Computed values

Q: What does r2SCAN on r2SCAN+rVV10 geometries give for one Kr atom in non-crystalline SiO2 of normal mass density from a bond-switching simulation (most stable site in a single supercell, center 2.85 Å from the nearest unperturbed host atom, shortest guest–host distance d(Kr–O) = 3.00 Å) (remark: not checked against measurements; the glass is a bond-switching model)?
A: The ΔE_sol (free gas → dissolved state, negative if exothermic) is 0.14 eV.